AgAlCu [Cc] by PBEsol → lattice parameter a 8.041 angstrom, unit cell dimension b 4.773 angstrom, lattice parameter c 5.337 angstrom, density 7.728 g/cc, average nearest-neighbor distance 2.621 angstrom, ∠(a, c) of the conventional cell 123.6 °
KLi2AsS4 [I-42m] by r2SCAN → lattice parameter a 6.593 angstrom, lattice parameter c 8.253 angstrom, density 2.372 g/cc, average nearest-neighbor distance 2.384 angstrom